Ge3 Ti4 (No. 220)
functional: r2SCAN, harmonic
r2SCAN-calculated lowest optical vibrational frequency at Γ (minus sign for imaginary modes): 120 cm^-1
max. phonon frequency at q = 0 (r2SCAN, without NAC): 295 cm^-1
ω_min at cell-doubling q-points (r2SCAN, negative if imaginary): 84 cm^-1
frequency of the most unstable phonon mode from r2SCAN (negative, or 0 if all modes are stable): 0 cm^-1
highest frequency in the r²SCAN phonon dispersion: 297 cm^-1
centre of gravity of the r²SCAN vibrational density of states: 204 cm^-1